DFT results

tetragonal zircon BiVO4 (I41/amd, tetragonal) | LAK (remark: doubtful: it includes the strain energy of another functional's geometry) | formation energy: -2.21 eV per atom
hexagonal MgCo6P4 (P-6m2, hexagonal) | r2SCAN+rVV10 | formation energy: -0.58 eV per atom
hexagonal Zr4MgSiC2 (P-6m2, hexagonal) | DFT (LDA) (remark: doubtful: it includes the strain energy of another functional's geometry) | formation energy: -0.68 eV per atom
monoclinic SnPtTe4 (P2/m, monoclinic) | LAK (remark: doubtful: it includes the strain energy of another functional's geometry) | formation energy: -0.05 eV per atom
tetragonal Pt2PdCu3 (P4/mmm, tetragonal) | MACE-MPA-0 (machine-learned potential) | formation energy: -0.13 eV per atom
hexagonal HfAg2 (P6/mmm, hexagonal) | optB86b-vdW | formation energy: -0.03 eV per atom
trigonal Ca3Be2Cu2As4 (P-3m1, trigonal) | PET-OMAD-S (machine-learned potential) | formation energy: -0.72 eV per atom
tetragonal Cu2InAlTe4 (I-4, tetragonal) | WC (remark: doubtful: it includes the strain energy of another functional's geometry) | formation energy: -0.24 eV per atom
CaPdCuGa (R3m) | DFT (r2SCAN) | formation energy: -0.52 eV per atom
tetragonal BaZnSi3 (I4mm, tetragonal) | DFT-PBEsol | formation energy: -0.26 eV per atom
Y3LiAl3Ge2 (P-62m) | DFT-PBEsol | formation energy: -0.66 eV per atom
Mg2HfZn6 (P6/mmm) | SevenNet-l3i5 (machine-learned potential) | formation energy: -0.15 eV per atom
Ta3Nb3Ir2 (R32) | DFT-PBEsol | formation energy: -0.45 eV per atom
triclinic MgZn5S2Se2Te2 (P1, triclinic) | DFT-PBEsol | formation energy: -0.68 eV per atom
trigonal AgScS2 (P3m1, trigonal) | DFT (r2SCAN) | formation energy: -1.43 eV per atom
Mo2AlRh (Pmm2) | RPA@r2SCAN (remark: doubtful: it includes the strain energy of another functional's geometry) | formation energy: -0.16 eV per atom
monoclinic Cu4Hg2SiGeS8 (Pm, monoclinic) | BEEF-vdW (remark: doubtful: it includes the strain energy of another functional's geometry) | formation energy: -0.35 eV per atom
CuIn4P4Se (R3m) | DFT-PBEsol | formation energy: -0.17 eV per atom
tetragonal Sr2CrO2Cl2 (I4/mmm, tetragonal) | r2SCAN+rVV10 (remark: not the ground state) | formation energy: -2.74 eV per atom
trigonal Nb5WC3 (P3m1, trigonal) | rMS-RPBEl | formation energy: -0.47 eV per atom
tetragonal Ca10MgCd (I4/mmm, tetragonal) | DFT (LDA) | formation energy: -0.08 eV per atom
monoclinic In2Ga4Sb5P (Cm, monoclinic) | PET-OMAD-S (machine-learned potential) | formation energy: -0.11 eV per atom
orthorhombic Ga3AlAs2Sb2 (Pmm2, orthorhombic) | hybrid DFT (HSE06) | formation energy: -0.34 eV per atom
tetragonal CdZnO2 (P-4m2, tetragonal) | r2SCAN+rVV10 | formation energy: -1.40 eV per atom
orthorhombic BaCu2VS4 (I222, orthorhombic) | PET-OMat-S (machine-learned potential) | formation energy: -0.89 eV per atom
tetragonal Hf2InGa (P4/mmm, tetragonal) | optB86b-vdW | formation energy: -0.32 eV per atom
rhombohedral BaAu3Si (R3m, rhombohedral) | hybrid DFT (HSE06) (remark: doubtful: it includes the strain energy of another functional's geometry) | formation energy: -0.54 eV per atom
tetragonal TaNbNi4Al6 (I4/mmm, tetragonal) | optPBE-vdW | formation energy: -0.54 eV per atom
RuTiAl (I4mm) | DFT (r2SCAN) | formation energy: -0.68 eV per atom
monoclinic CdSiGeO5 (C2/c, monoclinic) | DFT (LDA) (remark: doubtful: it includes the strain energy of another functional's geometry) | formation energy: -2.17 eV per atom
trigonal GeBiTe3 (P-31m, trigonal) | MACE-MPA-0+D3(BJ) (machine-learned potential) | formation energy: -0.16 eV per atom
orthorhombic SnSiO4 (Pmmm, orthorhombic) | hybrid DFT (HSE06) | formation energy: -1.96 eV per atom